Calculated properties

Compound	Space group	System	Method	Remark	Substitution energy E_sub [eV]
LaGe5	Immm, orthorhombic	point defect Sn_Ge (10-fold site), 1 in 20	DFT (LDA)	doubtful: it includes the strain energy of another functional's geometry	0.06
orthorhombic ruthenium diboride	-	point defect O_B, 1 in 16	MACE-MPA-0 (machine-learned potential)	-	0.38
wurtz-stannite MgCu2SiS4	-	point defect Sr_Mg, 1 in 4	SevenNet-0 (machine-learned potential)	-	-1.08
Sb4O5Cl2	P2_1/c, monoclinic	point defect F_Cl, 1 in 8	DFT (r2SCAN)	-	-1.57
Fe5Co2Ni	R3m, rhombohedral	point defect Ag_Fe (site 2 of 5), 1 in 20	r2SCAN+rVV10	doubtful: it includes the strain energy of another functional's geometry	1.10
Y2PTe	P6_3/mmc, hexagonal	point defect Ta_Y, 1 in 16	PET-OMat-S (machine-learned potential)	-	3.18
BeZn3Te4	P-43m	Cd substituting for Zn, 1 in 12	r2SCAN+D3(BJ)+SOC	doubtful: it includes the strain energy of another functional's geometry	0.16
HfPdIn	P31m, trigonal	point defect Sn_In, 1 in 9	hybrid DFT (HSE06)	-	-0.02
L10 VRh	-	point defect Co_Rh, 1 in 16	hybrid DFT (HSE06)	doubtful: the cells may differ in a second way, such as a distortion that only some of them made, so their differences needn't come from the stated change	1.10
SrIrZnSn	R3m, rhombohedral	point defect In_Sn, 1 in 8	hybrid DFT (HSE06)	-	0.47
Mg4YPt2	P4_2/mnm, tetragonal	point defect In_Mg, 1 in 32	DFT (r2SCAN)	-	-0.21
chalcopyrite cadmium germanium phosphide	I-42d, tetragonal	point defect Te_P, 1 in 16	DFT (r2SCAN)	-	1.12
Nb5Bi	C2/m, monoclinic	point defect Sb_Bi, 1 in 4	hybrid DFT (HSE06)	doubtful: it includes the strain energy of another functional's geometry	-1.12
TiNiAl5	R3m, rhombohedral	point defect Ta_Ti, 1 in 4	TM	doubtful: it includes the strain energy of another functional's geometry	0.23
WC-type zirconium monotelluride	-	point defect Mn_Zr, 1 in 18	rMS-RPBEl	doubtful: it includes the strain energy of another functional's geometry	2.17
ZnV2O4	I41/amd	Ru substituting for V, 1 in 8	hybrid DFT (HSE06)	doubtful: it includes the strain energy of another functional's geometry	4.60